Gd-for-Zr substitution at the (100)-plane 180° ferroelectric domain wall in o-phase (Pca2_1) ZrO2, with the tetragonal pattern reversed and the polar layers in register, charge -1, defect at (0, 0, 0) of the non-polar parent's cell, one defect per 51 Å² of wall
functional: HSE06 on r²SCAN+rVV10 geometries
remark: not checked against measurements; uncorrected for its images' field, which can attract the wall
binding energy between defect and domain wall, E_b > 0 for attraction: 0.170 eV
energy difference between the two domains (absolute value): 0.000 eV

L21 CuAuZn2, r²SCAN geometry
functional: HSE06 + Boltzmann transport with a constant mean free path
remark: not checked against measurements; the lattice has imaginary phonons at 295 K in one or more functionals
transverse orbital magnetoresistance Δρ/ρ at Bλ = 100 T nm (averaged over three axes): 0.50 %
transverse orbital magnetoresistance Δρ/ρ at Bλ = 1000 T nm (averaged over three axes): 18 %
three-axis-averaged longitudinal orbital magnetoresistance at Bλ = 100 T·nm: 0.21 %
three-axis-averaged longitudinal orbital magnetoresistance at Bλ = 1000 T·nm: 8.4 %

CO2 adsorbed on Ni/Si-terminated NiSi(111)
functional: rev-vdW-DF2
adsorption zero-point energy difference, adsorbed minus free state: 0 eV
q_ads (Bader): -1.43 e
ΔWF on adsorption, 1.16 nm² per adsorbate: 0.63 eV
ω_max of the adsorbate (harmonic): 1700 1/cm

clean C54-TiSi2(001), reaction MoO2Cl2 → MoO2Cl* + Cl* at a full inhibitor layer of acetic acid (bound by AcOH → C2H3O2* + H*; 3.2 per nm²), less one molecule per cell,, at a gas pressure of 10 Pa, in a 1.57 nm² simulation cell
functional: transition-state theory on optB88-vdW//r²SCAN+rVV10
remark: not checked against measurements; its electronic state is in doubt; the product can fall back, so it assumes a further step that takes 1 s; the slab has a lower form; with estimated vibrations
log10 of the net rate per site in s⁻¹ at 250 °C, ignoring competing reactions: 3.2
log10 of the net rate per site in s⁻¹ at 400 °C, ignoring competing reactions: 2.5
log10 of the net rate per site in s⁻¹ at 550 °C, ignoring competing reactions: 2.1

CH3CHCH2(ads) → CH3CHCH(ads) + H(ads) on Al-terminated γ-TiAl(110)
functional: RPBE//rev-vdW-DF2
remark: not checked against measurements
reaction energy for separately adsorbed reactants and products: -0.07 eV

bare Ru(0001) vs. methylated amorphous SiO2 standing in for SiOCH, σ(Si-CH3) = 2.8 nm⁻², σ(OH) = 1.4 nm⁻², initial uptake of bis(cyclopentadienyl)ruthenium after the inhibitor butanal (100 Pa; a full layer wherever it stays), gas-phase precursor at a pressure of 10 Pa
functional: transition-state theory on rev-vdW-DF2//r²SCAN+rVV10 (no better than guessing on published processes)
remark: this method missed its lab check on sticking probabilities; first steps on ideal surfaces, not a film's selectivity; one patch of a glass that a learned potential made; the slab may have a lower form; this approach missed its lab check on selectivity; uptake on Ru(0001) may be too high; uptake on SiOCH may be too low
log10(R_Ru(0001)/R_SiOCH) for uptake at 150 °C: 4.3
log10(R_Ru(0001)/R_SiOCH) for uptake at 250 °C: 2.5
log10(R_Ru(0001)/R_SiOCH) for uptake at 350 °C: 1.6

atomic O adsorbed on bare Rh(111), coverage 1.01 per nm²
functional: RPBE
d_min(O_ads-Rh_surf): 2.00 Å

Al(NMe2)3 adsorbed on α-quartz SiO2(0001) with 9.7 geminal silanols per nm², not dissociated, surface concentration 0.70E14 cm-2
functional: HSE06-D3//r²SCAN+rVV10
remark: the same calculation in r2SCAN+rVV10 missed its lab check; counts from the monomer, though the vapour can be largely dimers; at best metastable, as a reacted form is lower in r2SCAN+rVV10
electronic adsorption energy ΔE_ads, exothermic negative: -0.40 eV

the aqueous cleavage of the Si-Si bond of SiHF-Si on an edge of a ten-atom cage cut from silicon and capped with H, as on a (100) face (a cluster model of silicon) by HF2⁻, 3 further explicit waters, etchant at 1 mol/L, associative path
functional: ωB97M-V/SMD//B3LYP-D4
remark: this method missed its lab check; the change with temperature is unreliable; B3LYP-D4 and ωB97M-V disagree, so the saddle may be misplaced
largest free energy barrier at 80 °C measured from the reactants or any preceding minimum: 71.3 kJ mol⁻¹
base-10 logarithm of the per-bond Eyring rate in s⁻¹ at 80 °C and an etchant concentration of 1 mol L⁻¹: 2.3

H-covered Si(001)-2×1, with one Ge atom just under the site, reaction SiH4(g) + H* → SiH3* + H2(g) (exchange with a surface group; the molecule's Si atom gives one of its own H atoms to the leaving group, and takes the surface's) at a surface Si atom, 2.36 nm² simulation cell
functional: HSE06-D3(BJ)//r²SCAN+rVV10
remark: not checked against measurements; a lower path may exist
activation barrier relative to the adsorbed state: 2.46 eV
E_TS relative to separated reactants: 2.16 eV
activation energy of the reverse reaction starting from the adsorbed products: 2.48 eV
overall activation energy, largest rise from any state to a later one, with desorption included: 2.46 eV

the reaction AlH2(iPr-amd)* → AlH(iPr-amd)* + H* on Cu(111), iPr-amd: N,N'-diisopropylacetamidinate
functional: harmonic transition-state theory on rev-vdW-DF2
remark: this method missed its lab check on barriers
log10 of the forward rate constant in s⁻¹ at 200 °C: 13.0
log10 of the forward rate constant in s⁻¹ at 300 °C: 13.1
log10 of the forward rate constant in s⁻¹ at 400 °C: 13.1
300 °C reverse rate constant per site at unit coverages, log10(k/s⁻¹): 10.6
log10 of the reactive sticking probability at 300 °C: 0.0

the gas-phase reaction CF2CCHCCF → CF2CCCCF + H
functional: a collision-limit estimate on ωB97M(2)//PBE0-D3(BJ) with Lindemann falloff
remark: not checked against measurements
upper bound on the rate constant as log10(k/s⁻¹), 300 °C, 100 Pa N2: -14.7

monoclinic ZrO2 (space group P21/c), S on O's site, in its lowest form at each charge
functional: HSE06
remark: not checked against measurements
relaxation volume for q = -1, E_F at the VBM: 5.8 Å3
relaxation volume ΔV_rel of the -1 charge state, Fermi energy at the conduction band edge: 6.4 Å3

amorphous InGaZnO4 with 1.7 oxygen atoms per nm² of its clean surface exchanged for chlorine at 2 Cl per O, in-plane supercell area: 1.16 nm2
functional: r²SCAN+rVV10
remark: one patch of a glass that a learned potential made
mean net atomic charge (Bader) of added Cl with 1 Ga neighbours: -0.58 e
mean length of the Cl-Ga bonds formed by added Cl with Ga coordination number 1: 2.122 Å

adsorbate-free TiN(100), ordered monolayer of the thiol C6H6S (R-SH → RS* + ½ H2, R = phenyl), grafting density 3.2 molecules/nm², 2 per simulation cell
functional: optB88-vdW on rev-vdW-DF2 geometries
remark: not checked against measurements; noisy by about 0.05 eV
substrate work function before coating: 3.19 eV

MFM capacitor at V = 0 (film: Pca21 Hf0.5Zr0.5O2 (001), both electrodes: Mo (110)), thickness: 8 cation planes, alloy: ordered, electrodes: bcc Mo strained to the film, model: abrupt, single-domain, P reference: cubic fluorite, top interface: 100% Al on the outermost cation sites and 1/2 O removed per site, P direction: top to bottom
functional: LDA on r²SCAN+rVV10 geometries
remark: not checked against measurements
out-of-plane electric field E_film (negative if opposed to the polarization P): -6.7 MV/cm

TiAl3 (space group I4/mmm, tetragonal), zinc impurity atoms dissolved, rich limits from the elemental reference phases or the onset of spontaneous vacancy formation, neglecting secondary compound phases
functional: PBEsol on r²SCAN geometries
remark: the same calculation in r2SCAN missed its lab check; this route is in doubt
activation energy for Al-vacancy-mediated diffusion at equilibrium under Ti-rich conditions, referenced to the most stable site: 2.84 eV
Al-rich equilibrium activation enthalpy of diffusion via V_Al, with its most stable site as the zero of energy: 3.38 eV

amorphous indium gallium zinc oxide with an atomic ratio of In:Ga:Zn = 2:1:2, Ga atom (neighbours O at 1.84, 1.91, 2.07 and 2.15 Å; H at 1.68 Å; nearest metal Zn at 2.94 Å; 1.68 Å from the defect) at an O vacancy holding one H (charge -1; as H on metal; the missing O was bonded to 1 In, 1 Ga and 1 Zn; nearest metals Ga at 1.9 Å, Zn at 1.9 Å, In at 2.2 Å, In at 3.5 Å and Ga at 3.5 Å)
functional: HSE06 on r²SCAN geometries
remark: such values missed their lab check; a learned potential made the glass; it may ionize in a larger cell; metals trap two of the electrons, and in HSE06 such forms are almost never as stable as charge +1
⁷¹Ga QCC (C_Q): -18.3 MHz
EFG asymmetry parameter η: 0.75

TaC(100)-supported Au_3 cluster (bare support), unreacted on the surface
functional: PBEsol
remark: the same calculation in r2SCAN+rVV10 missed its lab check
energy of the heaped or upright form less the flat-lying form: 0.30 eV

ScSi (111) surface (space group Cmcm, orthorhombic), outer planes as cut: Sc/Sc/Si/Si at depths of 0.0/0.6/0.7/2.5 Å, axes: 4.0 × 9.9 × 3.7 Å
functional: rev-vdW-DF2
remark: not checked against measurements
vacuum work function: 3.21 eV

glassy HfSiO4, one H2 molecule, energetically preferred site in one glass model, centered 2.69 Å from the nearest atom of the unperturbed network, closest approach H–O at 2.36 Å
functional: PBE0-D3(BJ) on r²SCAN+rVV10 geometries
remark: not checked against measurements; a learned potential made the glass
incorporation energy relative to the isolated gas species (negative if bound): -0.11 eV

reaction AlCpCl2* → AlCl2* + (Cp)* on Al-terminated θ-CuAl2(001)
functional: rev-vdW-DF2
remark: this method puts whole depositions too far uphill
reaction energy for separately adsorbed reactants and products: -0.05 eV

single Ru impurity atom in a borosilicate glass of composition four B to 15 Si, total cell charge 0, mean over cells of the lowest-energy site
functional: r2SCAN
remark: this method missed its lab check; the glass is a bond-switching model
nearest-neighbor distance of Ru: 2.12 Å

aqueous-phase reaction of HF with SiH2(OH)-SiH2SiH3 (Si cluster model) that breaks the Si-Si bond, with 3 extra explicit water molecules and 1 M etchant, via an associative route
functional: LC-ωPBE-D3(BJ)/SMD//B3LYP-D4
remark: this method missed its lab check; in ωB97M-V/SMD it lies below a neighboring minimum, so is no barrier from that side
ΔG‡ for H transfer via TS3 measured from the separated reactants at 25 °C: 70.6 kJ mol⁻¹

O atom transfer from adsorbed HCO to the Si-terminated NbSi2(10-12) surface, leaving CH*
functional: harmonic transition-state theory on r²SCAN+rVV10//rev-vdW-DF2
remark: the same calculation in rev-vdW-DF2 missed its lab check on barriers; the surface itself rearranges
300 °C reverse rate constant per site at unit coverages, log10(k/s⁻¹): -7.2

adsorbed CH2NH on Al-terminated RuAl(100)
functional: detailed balance with unit sticking on RPBE//rev-vdW-DF2
remark: the same calculation in rev-vdW-DF2 missed its lab check on binding energies
log10 of the rate constant for desorption in s⁻¹ at 200 °C: 5.6
log10 of the rate constant for desorption in s⁻¹ at 300 °C: 7.7
log10 of the rate constant for desorption in s⁻¹ at 400 °C: 9.1

BaMgSi (space group P4/nmm, tetragonal), r²SCAN geometry
functional: HSE06
remark: its Fermi surface is small, so slight doping could change this greatly
areal ballistic conductance for transport normal to the (001) plane: 0.0281 ×10¹⁵ S/m²
areal ballistic conductance for transport normal to the (100) plane: 0.0487 ×10¹⁵ S/m²
areal ballistic conductance for transport normal to the (110) plane: 0.0460 ×10¹⁵ S/m²
areal ballistic conductance for transport normal to the (101) plane: 0.0438 ×10¹⁵ S/m²
areal ballistic conductance for transport normal to the (111) plane: 0.0444 ×10¹⁵ S/m²

Mo, Ru_Mo defect
functional: RPBE
remark: the same calculation in PBEsol missed its lab check
one third of the trace of the isotropic elastic dipole tensor, Tr(P)/3 (positive if the defect expands the lattice): -2.7 eV

HN(CH3)2* → N(CH3)2* + H* step on the Ni-terminated δ-Ni2Si(100) slab (axes b < a < c)
functional: RPBE//rev-vdW-DF2
energy barrier for the surface reaction from the adsorbed initial state: 1.75 eV
E_TS − E(gas-phase reactant): 0.98 eV

Si atom dissolved interstitially in amorphous Ru70Ta30, optimized from starting points in the largest free-volume pockets, avg. over sites
functional: PBEsol on r²SCAN geometries
remark: not checked against measurements; a learned potential made the glass; other atoms move most in some hops
saddle-point energy of the lowest-barrier hop relative to bulk Si: -0.31 eV

aniline adsorbed on clean Ti(0001), not dissociated, surface concentration 0.84E14 cm-2
functional: r²SCAN+rVV10
remark: the slab's magnetism is unchecked; the slab's magnetism is probably much exaggerated
adsorption-induced work function change: -0.81 eV
absolute net spin population of the adsorbate from Hirshfeld analysis: 0.30 μB

gaseous Fe(C4H6)(CO)3⁻, doublet, rearranged, anion of: (butadiene)tricarbonyliron
functional: ωB97X-D3(BJ)
Hirshfeld charge q(Fe): -0.07 e
spin population (Hirshfeld) of the iron atom: 0.99